rutile stannic oxide, V_Sn, charge -1, spin 1/2, about C1 symmetry, nucleus: Sn with 6 O at 2.01 to 2.39 Å, 2.39 Å from the atom with the most spin by PBEsol on HSE06 geometries (remark: the state is in doubt; the isotropic part lacks core polarization) → Fermi contact term of the ¹¹⁹Sn hyperfine interaction 129 MHz, axial component b of the tin-119 hyperfine tensor (A∥ = A_iso + 2b) 1.33 MHz
InGaZnO4 in P2/m, Sn on In's site next to a vacancy of Zn, Ga and Zn ordered in rows, charge 0, spin 1/2, on the In site with 6 O at a mean 2.19 Å, about C1 symmetry, nucleus: Sn with 6 O at 2.02 to 2.15 Å, part of the defect, 4.66 Å from the atom with the most spin by HSE06 (remark: this charge is never the stable one; the isotropic part lacks core polarization) → Fermi contact term of the ¹¹⁹Sn hyperfine interaction 15.9 MHz, axial component b of the tin-119 hyperfine tensor (A∥ = A_iso + 2b) -0.55 MHz
low quartz (silicon dioxide), Sn_Si, charge -1, spin 1/2, about C1 symmetry, nucleus: Sn with 4 O at 1.98 to 2.07 Å, part of the defect and with the most spin by r2SCAN on HSE06 geometries (remark: a lower, rearranged state exists; the isotropic part lacks core polarization) → Fermi contact term of the ¹¹⁹Sn hyperfine interaction -15487 MHz, axial component b of the tin-119 hyperfine tensor (A∥ = A_iso + 2b) -171 MHz
diamond cubic silicon in No. 227, Sn_Si–Ga_Si center, charge 0, spin 1/2, about C3v symmetry, nucleus: Sn with 3 Si at 2.53 Å and 1 Ga at 2.66 Å, part of the defect and with the most spin by HSE06 (remark: probably depends on the cell's size; the isotropic part lacks core polarization) → Fermi contact term of the ¹¹⁹Sn hyperfine interaction -167 MHz, axial component b of the tin-119 hyperfine tensor (A∥ = A_iso + 2b) -224 MHz